1. amorphous GeS2, reaction Ge-S + H2O → Ge-OH + H-S of one molecule with one Ge-S bond, at one 2.15 Å bond picked for a low transition state, with the attacked Ge bonded to 3 S, and the leaving S to 2 Ge at an angle of 105° to the bond: PBE0-D3(BJ) on r2SCAN+rVV10 geometries (remark: a learned potential made the glass) computed band gap at Γ of the host cell before the molecule is added 2.79 eV, computed reactant-state energy gap of the cell at the Gamma point (molecule alongside) 3.19 eV
2. a-SiO₂ slab with 4.1 surface OH per nm², reaction O-[C3H9Si]* + Ru(EtCp)2 → O-Ru(EtCp)* + [C3H9Si]EtCp (Ru(EtCp)2 = bis(ethylcyclopentadienyl)ruthenium) at a full inhibitor layer of (diethylamino)trimethylsilane (bound by SiMe3(NEt2) + H* → SiC3H9* + C4H11N; 2.8 per nm²), less one molecule per cell,, 1.45 nm² cell, gas at 10 Pa: transition-state theory on r2SCAN+rVV10 (remark: not checked against measurements; a higher saddle may lie on the way; from a constrained structure, not a true saddle; one patch of a glass that a learned potential made; the slab has a lower form; with estimated vibrations) lg(r_net / s⁻¹) per site, competing pathways excluded, T = 150 °C -41.2, lg(r_net / s⁻¹) per site, competing pathways excluded, T = 250 °C -33.9, lg(r_net / s⁻¹) per site, competing pathways excluded, T = 350 °C -29.0
3. amorphous In-Ga-Zn-O (In:Ga:Zn = 2:3:1), O atom (bonded to 1 In and 2 Ga; to 2 In and 2 Ga without the defect; 2.32 Å from the defect) at an O vacancy holding one H (charge -1; as H on metal; the missing O was bonded to 2 In and 1 Ga; nearest metals Ga at 1.8 Å, In at 2.2 Å, In at 2.2 Å, Ga at 3.4 Å and In at 3.5 Å): LAK on r2SCAN geometries (remark: such values missed their lab check; a learned potential made the glass; it may ionize in a larger cell; metals trap two of the electrons, and in HSE06 such forms are almost never as stable as charge +1; includes a lasting rearrangement of the glass) C_Q (e²qQ/h) of ¹⁷O 3.34 MHz
4. amorphous In-Ga-Zn-O (In:Ga:Zn = 2:1:3), In atom (bonded to 6 O; 3.78 Å from the defect) at interstitial H (charge -1; as a hydroxyl; nearest metals In at 2.5 Å, Zn at 2.7 Å, In at 2.8 Å, In at 2.8 Å and In at 3.1 Å): LAK on r2SCAN geometries (remark: such values missed their lab check, which had only other elements; a learned potential made the glass; it may ionize in a larger cell; metals trap two of the electrons, and in HSE06 such forms are almost never as stable as charge +1; includes a lasting rearrangement of the glass) C_Q(¹¹⁵In) -173 MHz
5. the reaction Ru(cyclo[CCHCHCHCH])* → Ru* + cyclo[CCHCHCHCH]* on Ru(0001): harmonic transition-state theory on optB88-vdW//rev-vdW-DF2 (remark: the same calculation in rev-vdW-DF2 missed its lab check on barriers) log₁₀ of the forward rate constant k_f (s⁻¹) at 200 °C 5.2, log₁₀ of the forward rate constant k_f (s⁻¹) at 300 °C 6.6, log₁₀ of the forward rate constant k_f (s⁻¹) at 400 °C 7.6, log₁₀(k_−1/s⁻¹), reverse step, per site with θ = 1 for each reacting adsorbate, T = 300 °C 10.1
6. polar orthorhombic (Pca21) ZrO2 with Sr on 6.25% of the cation sites and Mo on 6.25% of the cation sites, stress-free, one quasi-random Zr28Sr2Mo2O64 cell: GGA-PBEsol (remark: not checked against measurements) computed bandgap energy (counting any defect levels) 1.99 eV
7. fluorine-on-oxygen substitutional defect in InGaZnO₄ (amorphous, low density, 4.75 g/cm³), at an O site originally bonded to Ga at 1.86 Å, Ga at 1.89 Å, In at 2.23 Å: r²SCAN (remark: a learned potential made the glass; not checked against measurements; one site in one model) (+/-) transition level below the conduction band -0.54 eV
8. the aqueous equilibrium [Ga(C2H7NO)(H2O)4]³⁺ ⇌ [Ga(C2H7NO)(OH)(H2O)3]²⁺ + H⁺, ligand, in any protonation state: ethanolamine: r2SCAN-D4/SMD//B3LYP-D4 with no outer waters and a literature proton hydration energy (remark: the same calculation in ωB97M-V/SMD missed its lab check; the method's mean absolute error on like measurements is 4.0 log units) dissociation constant (pKa, 25 °C) -2.8